Simulation summary

We ran LDA on r²SCAN+rVV10 geometries on a shorted capacitor of monoclinic (P21/c) HfO2 (001) between Ti-ended TiN(111) electrodes (8 cation planes thick, clamped to the polar phase's lattice, twofold axis a along the polar phase's long axis, rock-salt TiN strained to fit the film, abrupt single-domain model) (remark: not checked against measurements) and found that its total energy referenced to the corresponding polar-phase capacitor is -3 meV per formula unit and its part of the energy relative to the polar capacitor that comes from the two interfaces and the field is 0.42 J/m². When a ZrO2(001) thin-film capacitor (monoclinic P21/c phase, Mo(110) electrodes, short-circuited) (8 cation planes thick, clamped to the polar phase's lattice, twofold axis a along the polar phase's long axis, bcc Mo strained to fit the film, abrupt single-domain model) is calculated with PBEsol on r²SCAN+rVV10 geometries (remark: not checked against measurements), the total energy referenced to the corresponding polar-phase capacitor is -21 meV per formula unit and the part of the energy relative to the polar capacitor that comes from the two interfaces and the field is 0.24 J/m². When a (100) slab of the tetragonal P42/nmc polymorph of Hf0.5Zr0.5O2 between short-circuited W(110) capacitor plates (8 cation planes thick, ordered alloy, clamped to the polar phase's lattice, pseudocubic indices, fourfold axis in the plane along the polar phase's long axis, bcc W strained to fit the film, abrupt single-domain model) is calculated with r²SCAN+rVV10 (remark: not checked against measurements), the total energy referenced to the corresponding polar-phase capacitor is 66 meV per formula unit and the part of the energy relative to the polar capacitor that comes from the two interfaces and the field is 0.03 J/m². When a shorted capacitor of monoclinic (P21/c) ZrO2 (001) between Ti-ended TiN(111) electrodes (8 cation planes thick, clamped to the polar phase's lattice, twofold axis a along the polar phase's long axis, rock-salt TiN strained to fit the film, abrupt single-domain model) is calculated with LDA on r²SCAN+rVV10 geometries (remark: not checked against measurements), the total energy referenced to the corresponding polar-phase capacitor is 3 meV per formula unit and the part of the energy relative to the polar capacitor that comes from the two interfaces and the field is 0.39 J/m². When a Hf0.5Zr0.5O2(001) thin-film capacitor (monoclinic P21/c phase, Mo(110) electrodes, short-circuited) (8 cation planes thick, ordered alloy, clamped to the polar phase's lattice, twofold axis a along the polar phase's long axis, bcc Mo strained to fit the film, abrupt single-domain model) is calculated with r²SCAN+rVV10 (remark: not checked against measurements), the total energy referenced to the corresponding polar-phase capacitor is -10 meV per formula unit and the part of the energy relative to the polar capacitor that comes from the two interfaces and the field is 0.23 J/m².